DFT results

calcium nickel iridium arsenide (Ca2Ni3IrAs4) (P-4m2) was studied in r2SCAN, where its states at Fermi level with spin-orbit coupling equals 0.51 per eV per atom.
Within r²SCAN+rVV10, lithium chromium protactinium telluride (Li3Cr2PaTe6) (C2/m) is found to have a formation energy of -0.8 eV per atom.
C20H13BrO2S (P-1) was studied in HSE06, where its computed least direct gap equals 3.40 eV and its computed band gap with spin-orbit coupling equals 3.36 eV.
Within r2SCAN, MgNi5B2 (Immm) is found to have a plasma frequency of 4.38 eV, a rms Fermi velocity of 4.11 ×10⁵ m/s, a resistivity times mean free path of 12.0 ×10⁻¹⁶ Ω m², a lowest plasma frequency of 3.54 eV, a highest plasma frequency of 5.20 eV and a resistivity times mean free path along best axis of 9.42 ×10⁻¹⁶ Ω m².
Within r2SCAN, the Sr-Ir-Sn compound SrIr2Sn2 (I4/mmm) is found to have an interband ε2 (0.5 eV) of 14, an interband ε2 (0.75 eV) of 21, an interband ε2 (1 eV) of 20, an interband ε2 (1.25 eV) of 20, an interband ε2 (1.5 eV) of 21 and an interband ε2 (2 eV) of 14.
Within r2SCAN, Ba2RhC2 (P-3m1) is found to have a reflectance (450 nm) of 38 %, a reflectance (550 nm) of 40 %, a reflectance (633 nm) of 35 % and a reflectance (650 nm) of 34 %.
the V-W-Ru compound V2WRu3 (P4/mmm) was studied in r2SCAN, where its nearest neighbours (V–Ru) equals 2.51 Å and its nearest neighbours (W–Ru) equals 2.81 Å.
Cu6AsSe2 (C2/c) was studied in r2SCAN, where its nearest neighbours (Cu–As) equals 2.40 Å and its nearest neighbours (Cu–Se) equals 2.41 Å.